Calculated properties

compound; space group; system; theory; remark; result
CsNaNb2O6; Pm; -; LDA; doubtful; hole effective mass (harmonic mean over directions) 1.605 m₀
BaCaZr2O6; Imm2; -; PBEsol; -; "lowest Γ-point phonon frequency excluding acoustic modes (imaginary reported as negative) -68.39 1/cm; average high-frequency dielectric constant 4.827; n_avg (long-wavelength limit, mean over directions) 2.197"
BaGa2Te4; P4/nbm; on the lattice of BaIn2Te4; r²SCAN; -; "mean NN distance 2.817 angstrom; ⟨dNN⟩ (Ga site, 4-fold coordination) 2.678 angstrom"
Sn8SSe6Te; Cmmm; -; PBEsol; -; lowest Γ-point phonon frequency excluding acoustic modes (imaginary reported as negative) 32.84 1/cm
Y2PdSn3; Cm; -; MACE-MPA-0 (machine-learned potential); -; K0 67 GPa
GeSn2; P3m1; +3% uniaxial strain along [0001]; MS-PBEl; -; density of states N(E) averaged over approximately EF ± 0.4 eV 0.151 states/eV per atom
L12 AgCu3; Pm-3m; on the lattice of PdCu3; LAK; doubtful; Fermi-surface average of vF 9.579 10⁵ m/s
Ta3Ru; Pm-3n; on the lattice of Mo3Ru; HSE06; -; theoretical band gap Eg 0.00 eV
CaCu2SiSe4; I-42m; on the lattice of CaCu2SiS4; PBEsol; without LO-TO splitting; highest Γ-point phonon frequency 487 1/cm
NbMo2CrO6; R3; on the lattice of VMo2CrO6; PBEsol; -; "density of states N(E) averaged over approximately EF ± 0.2 eV 0.377 states/eV per atom; spin polarisation in the vicinity of the Fermi level -0.67 %"
BaPtPb3; I4mm; -; r²SCAN; doubtful; density of states N(E) averaged over approximately EF ± 0.2 eV 0.353 states/eV per atom
InGa4As5; I-4m2; -; PBEsol; -; K0 66 GPa
Be3N2; P63/mmc; -; PBEsol; without LO-TO splitting; highest Γ-point phonon frequency 1107 1/cm
CsRb2KH4; P4/mmm; -4.5% biaxial strain in the (001) plane, other dimensions held; PBEsol; without LO-TO splitting; highest Γ-point phonon frequency 753 1/cm
Zr3InB4; Pmmm; -; HSE06; -; atomic volume 13.0 A^3/atom
CsTiO6Cl; P312; +1.2% biaxial strain in the (0001) plane; B1WC; -; theoretical minimum direct energy gap 2.822 eV